When I_Te in rhombohedral SnPbTe2 (space group #166) (sublattice concentration 1/14) is calculated with DFT (PBEsol), the substitutional energy is 0.1 eV. When Zn_Si in orthorhombic ordered TiSi0.5Ge0.5 (space group #47) (sublattice concentration 1/8) is calculated with PET-OMat-S (machine-learned potential), the substitutional energy is 0.5 eV. When Sn_Al in C15 YAl2 (sublattice concentration 1/16) is calculated with DFT (PBEsol), the substitutional energy is -0.1 eV. We ran DFT-LDA on Sb_Zn in stannite-type Cu2ZnSnS4 (sublattice concentration 1/4) (remark: doubtful: it includes the strain energy of another functional's geometry) and found that its substitutional energy is 3.1 eV.